DFT results

HSE06@PBE run on ZnMgGe2O6 in R3 finished: theoretical E_gap = 4.89 eV
PBE0@PBE run on SnSi2Ge3 in I-4m2, (100) facet, d_slab = 4.0 Å, hydrogen termination finished: theoretical E_gap = 2.86 eV
r²SCAN run on vanadium dioxide(R), (100) facet, film thickness 9.2 Å finished: theoretical E_gap = 0.00 eV [observed: bulk VO2 (monoclinic, P21/c): optical gap 0.62 eV (semiconducting phase, just below the 340 K transition, optical measurements)]
LDA run on BiSbSTe2 in C2/m finished: theoretical E_gap = 0.00 eV
GGA-PBE run on ordered Si2.5Ge0.5C2 in Cm finished: theoretical E_gap = 0.00 eV
GGA-PBE run on LaCuGe in P63/mmc finished: theoretical E_gap = 0.00 eV
r²SCAN run on B1 yttrium nitride finished: theoretical E_gap = 0.58 eV [observed: band gap 1.5 eV]
r²SCAN run on PdBi2 in I4/mmm, (100) facet, film thickness 8.4 Å finished: theoretical E_gap = 0.00 eV [observed: bulk PdBi2 (β, I4/mmm): band gap 0 eV (a metal, no gap)]
HSE06@PBE run on ordered Ge0.5Si0.5O2 in Cmmm, (100) facet, film thickness 6.1 Å finished: theoretical E_gap = 4.92 eV
LDA run on Pb7La3 in Cmmm, (100) facet, film thickness 9.5 Å finished: theoretical E_gap = 0.00 eV
LDA run on ZnGe2SiTe2 in R3m, nanosheet, 1L finished: theoretical E_gap = 0.00 eV
r²SCAN+D3(BJ) run on InGaAlAs3, (100) film, about 8 Å thick ({100} on the underlying tetragonal axes), with Sb for the outermost As finished: theoretical E_gap = 0.57 eV